First-principles data

## W4SeS7 (Cm), -1.2% biaxial strain in the (100) plane
DFT (PBE) results
remark: doubtful
average electron effective mass: 0.46 m_e